| Formula | Case | Theory | Remark | Result |
|---|---|---|---|---|
| the aqueous conversion of [La(HPO4)(H2O)8]⁺ (capped square antiprismatic, singlet, ligand bound by 1 phosphoryl O, protonated at phosphoryl O) to [La(HPO4)(H2O)7]⁺ (tricapped trigonal prismatic, singlet, ligand bound by 2 phosphoryl O, protonated at phosphoryl O) | balanced by liquid water; ligand, in any protonation state: phosphate | PBE0-D3(BJ)/SMD//B3LYP-D4 with no outer waters | not checked against measurements | standard Gibbs energy change at 25 °C -3.1 kJ/mol |
| the 180° domain wall on (11-20) in wurtzite Al0.917Mg0.042Hf0.042N | the armchair inversion boundary, one random arrangement of 240 sites | r²SCAN+rVV10 | - | mean bond length of Al (inside a domain) 1.894 Å; mean bond length of Mg (inside a domain) 2.035 Å; mean bond length of Hf (inside a domain) 2.031 Å; mean bond length of Al (at the wall) 1.888 Å; mean bond length of Mg (at the wall) 2.029 Å; mean bond length of Hf (at the wall) 2.032 Å |
| a-InGaZnO4 (cooling rate 270 K/ps) | O atom (bonded to 1 In and 3 Zn; 3.61 Å from the defect) at an O vacancy holding two H (charge +2; as one H on metal and a hydroxyl; the missing O was bonded to 2 In and 2 Zn; nearest metals Zn at 1.7 Å, Zn at 1.9 Å, In at 2.9 Å, In at 3.4 Å and Ga at 3.5 Å) | r2SCAN meta-GGA | not checked against measurements; a learned potential made the glass; includes a lasting rearrangement of the glass; without the cell's charged background, about 0.2 eV higher per unit of positive charge; with the core hole its sign may differ | initial-state O 1s binding-energy shift (relative to its element's mean in the defect-free film) 0.64 eV; initial-state O 1s binding-energy shift (relative to the same atom without the defect) 0.51 eV |
| perovskite SrTiO3 with 1 In for Ti and 1 F for O in 4 formula units | lowest arrangement found, stress-free, space group P1, pseudocubic axes a ≤ b ≤ c | r²SCAN+rVV10 | this method missed its lab check; the cell is polar, so this may be a frozen ferroelectric's response; omits the quantum motion that keeps real SrTiO3 non-polar | soft-mode frequency along a 41 cm-1; soft-mode frequency along b 109 cm-1; soft-mode frequency along c 156 cm-1; soft-mode share of the ionic permittivity along a 0.11; soft-mode share of the ionic permittivity along b 0.13; soft-mode share of the ionic permittivity along c 0.23 |
| Ti on In's site with added H near the interface of amorphous Al2O3 on bixbyite In2O3(001) | 3.7 Å into the bixbyite In2O3 from interface 1 | HSE06 hybrid DFT | one site in one model | net spin moment (charge state +2) 0.00 μB |
| polar orthorhombic (Pca21) Hf0.5Zr0.5O2 with B on 6.25% of the cation sites and compensating vacancies on 1.56% of the O sites | stress-free, one quasi-random Hf15Zr15B2O63 cell, single domain, axis 1 the long one and 3 along the polarization as counted from fluorite | r²SCAN+rVV10 | not checked against measurements | elastic constant C11 341 GPa; elastic constant C22 365 GPa; elastic constant C33 377 GPa; elastic constant C23 123 GPa; elastic constant C13 112 GPa; elastic constant C12 127 GPa |
| amorphous Si3N4 with 4.3 NH2 and 4.3 NH per nm², with adsorbed CF3COOH | molecularly adsorbed at 0.86 per nm² | HSE06-D3//r²SCAN+rVV10 | not checked against measurements; one small patch, and a learned potential made the glass; the surface is metastable, as it has a lower form; at best metastable, as a reacted form is lower in r2SCAN+rVV10 | adsorption energy (negative if bound) -1.00 eV |
| gas-phase electron-impact dissociative ionization e + CuFCl → CuCl⁺ + F + 2e | - | CCSD(T)//ωB97X-D3(BJ) | not checked against measurements | thermochemical threshold energy at 0 K 13.48 eV |
| N_O defect in a-In-Ga-Zn-O with a cation ratio of In:Ga:Zn = 4:2:3 | on the site of the oxygen atom that had bonds of 1.80, 1.89 and 2.14 Å to Ga, Zn and In, EF at the bottom of the conduction band, with respect to ½N2 and ½O2 | r2SCAN meta-GGA | a learned potential made the glass; not checked against measurements, and a related check on crystals missed; a single hole may be bound too weakly; one site in one model | formation energy (charge 0) 4.75 eV |
| (-401) twin grain boundary of β-Ga2O3 | - | HSE06 hybrid DFT | from thin grains and few k-points, so it can be tenths of an eV off; the two grains' band edges are offset, which narrows the gap | calculated band gap 3.58 eV; highest occupied level relative to the bulk valence band maximum 0.28 eV; lowest empty level relative to the bulk conduction band minimum -0.08 eV |
| C54 TiSi2(001) / 7.7 O atoms per nm² / bcc Mo(110) junction | stack reads bottom to top, 4-to-11 surface-cell matching with strain ≤ 2%, crystal-to-crystal rotation of close-packed rows 13°, lattice constants a < b < c | LAK + Landauer transport | the same calculation in r2SCAN missed its lab check on sharp joins of pure metals; an idealized interface; a lower structure may exist | specific resistance 3.48 fΩ m²; mean electron reflection probability (incident from the lower TiSi2) 61.6 %; mean electron reflection probability (incident from the upper Mo) 81.3 %; Landauer conductance per area 0.2054 ×10¹⁵ S/m² |
| a-HfO2 with an OH site density of 6.7 sites/nm² | reaction O-[C3H9Si]* + Hf(OtBu)4 → O-Hf(OtBu)3* + [C3H9Si]OtBu (Hf(OtBu)4 = tetrakis(tert-butoxo)hafnium) at a full inhibitor layer of (dimethylamino)trimethylsilane (bound by SiMe3(NMe2) + H* → SiC3H9* + C2H7N; 2.5 per nm²), less one molecule per cell,, cell footprint 1.19 nm² | optB88-vdW//r²SCAN+rVV10 | not checked against measurements; one patch of a glass that a learned potential made | reaction energy (from the separated reactants to the adsorbed products) -1.12 eV |